First-principles data

ωB97M-V//ωB97X-D3(BJ) run on gaseous MoCp2F2, name: bis(cyclopentadienyl)difluoromolybdenum finished: ΔE_elec(triplet − singlet) = 0.49 eV